{"formula": "Al2MgSi2", "sg": "P-3m1", "case": "(0001) surface, slab: large", "xc": "RPBE", "F adsorption energy (RPBE) [eV]": -2.10}
{"formula": "Zr4MgN5", "sg": "I4/m", "case": "(001) surface, slab: large", "xc": "RPBE", "F adsorption energy (RPBE) [eV]": -2.012}
{"formula": "Nb2Ni3Ga", "sg": "P63/mmc", "case": "(0001) surface, slab: large", "xc": "RPBE", "F adsorption energy (RPBE) [eV]": -1.595}
{"formula": "NbGeSb", "sg": "P4/nmm", "case": "(001) surface, slab: large", "xc": "RPBE", "F adsorption energy (RPBE) [eV]": -0.083}
{"formula": "TiSc2N3", "sg": "Immm", "case": "(001) surface, slab: large", "xc": "RPBE", "F adsorption energy (RPBE) [eV]": -1.52}
{"formula": "IrHfGe", "sg": "Pnma", "case": "(210) surface, slab: large", "xc": "RPBE", "F adsorption energy (RPBE) [eV]": -1.597}
{"formula": "W (tungsten)", "sg": "Im-3m", "case": "(110) surface, slab: large", "xc": "RPBE", "F adsorption energy (RPBE) [eV]": -0.957}
{"formula": "FeB-type zirconium monogermanide", "case": "(210) surface, slab: large", "xc": "RPBE", "F adsorption energy (RPBE) [eV]": -1.518}
{"formula": "Zr2CN", "sg": "R-3m", "case": "(10-14) surface, slab: large", "xc": "RPBE", "F adsorption energy (RPBE) [eV]": -1.437}
{"formula": "orthorhombic calcium hafnate", "case": "(001) surface", "xc": "RPBE", "F adsorption energy (RPBE) [eV]": 0.491}
{"formula": "Al3Si", "sg": "Pm-3m", "case": "(111) surface, slab: large", "xc": "RPBE", "F adsorption energy (RPBE) [eV]": -1.285}
{"formula": "Nb7Ti", "sg": "Im-3m", "case": "(110) surface, slab: large", "xc": "RPBE", "F adsorption energy (RPBE) [eV]": -1.88}
{"formula": "Cu4MgSc3", "sg": "R-3m", "case": "slab: large", "xc": "RPBE", "F adsorption energy (RPBE) [eV]": -2.621}